Q: What does HSEsol give for LaAlF6 (R-3m)?
A: The ΔEf is -4.04 eV atom⁻¹.

Q: What does r2SCAN+U give for Ca3Fe12Ti16GeO48 (Cm)?
A: The ΔEf is -2.71 eV atom⁻¹.

Q: What does r²SCAN give for KTa₄C₃N₂ (R3̄m)?
A: The ΔEf is -0.81 eV atom⁻¹.

Q: What does r²SCAN give for Li₃Zn₄VS₈ (P4̄)?
A: The ΔEf is -1.07 eV atom⁻¹.

Q: What does HSEsol give for PbCu₁₂Cd₆Ge₅Te₂₄ (C2)?
A: The ΔEf is -0.27 eV atom⁻¹.

Task: estimate the LDA result for ScHf₃Pt₄Ge₄ (P4̄3m).
Answer: ΔEf -0.99 eV atom⁻¹

Task: estimate the rev-vdW-DF2 result for MgSiSe₃ (Cmc2₁).
Answer: ΔEf -0.73 eV atom⁻¹

Q: What does r²SCAN give for HfTi₂TaNbC₄N (Imm2)?
A: The ΔEf is -1.09 eV atom⁻¹.

Task: estimate the r2SCAN+rVV10 result for Cd₂Sb₂Se₃S₂ (R3m).
Answer: ΔEf -0.38 eV atom⁻¹

Q: What does r²SCAN give for TiNbAl₂ (Cmmm)?
A: The ΔEf is -0.41 eV atom⁻¹.

Task: estimate the r2SCAN+rVV10 result for D0a NbPt₃.
Answer: ΔEf -0.73 eV atom⁻¹

Q: What does r2SCAN+rVV10 give for Ta₂WTe (P4/nmm)?
A: The ΔEf is -0.14 eV atom⁻¹.

Q: What does r2SCAN+U give for Ba₁₁BiCu₆W₆O₃₆ (P1)?
A: The ΔEf is -2.38 eV atom⁻¹.

Q: What does PBEsol give for LiCa₂Si₃ (P6/mmm)?
A: The ΔEf is -0.45 eV atom⁻¹.

Q: What does r²SCAN give for Ca2ErTaO6 (R3)?
A: The ΔEf is -3.49 eV atom⁻¹.

Q: What does r²SCAN give for Ti₂In₅ (P4/mbm)?
A: The ΔEf is -0.25 eV atom⁻¹.